At the r2SCAN+U level, Ti₆Nb₁₇WO₃₆ (No. 1) shows a shear modulus of 80 GPa and a Young's modulus of 205 GPa.
At the r2SCAN+rVV10 level, ordered Cd₀.₆Zn₀.₄Te₀.₂Se₀.₈ (No. 44) shows a shear modulus of 19 GPa and a Young's modulus of 51 GPa.
At the r2SCAN level, LaRhSi₃ (No. 107) shows a shear modulus of 66 GPa and a Young's modulus of 168 GPa.
According to r2SCAN, LiYSi (P-62m) has a shear modulus of 52 GPa and a Young's modulus of 122 GPa.
According to PBEsol, Ti2Si (I4/mcm) has a shear modulus of 105 GPa and a Young's modulus of 256 GPa.
According to r2SCAN+rVV10, silver selenide (No. 62) has a shear modulus of 16 GPa and a Young's modulus of 46 GPa.
At the r2SCAN level, Rb₂CeO₃ (No. 12) shows a shear modulus of 28 GPa and a Young's modulus of 74 GPa.
At the r2SCAN level, RhPd₁₅B₈ (No. 8) shows a shear modulus of 50 GPa and a Young's modulus of 139 GPa.
According to r2SCAN+U, Cu₇Cr₈SbO₃₂ (No. 2) has a shear modulus of 32 GPa and a Young's modulus of 81 GPa.
According to r2SCAN+rVV10, CsBi₂Br₇ (No. 2) has a shear modulus of 7 GPa and a Young's modulus of 18 GPa.
According to r2SCAN+rVV10, NaCl-type barium telluride has a shear modulus of 19 GPa and a Young's modulus of 47 GPa.
At the r2SCAN level, Ag3Sb (Pmmn) shows a shear modulus of 19 GPa and a Young's modulus of 54 GPa.
According to r2SCAN, KMoN₂ (No. 122) has a shear modulus of 18 GPa and a Young's modulus of 50 GPa.
According to r2SCAN, Ce3P2Te (P-3m1) has a shear modulus of 42 GPa and a Young's modulus of 104 GPa.
At the r2SCAN+U level, BiNiO₄ (No. 109) shows a shear modulus of 57 GPa and a Young's modulus of 151 GPa.
At the r2SCAN level, BaSrPb2O6 (Pmc21) shows a shear modulus of 56 GPa and a Young's modulus of 146 GPa.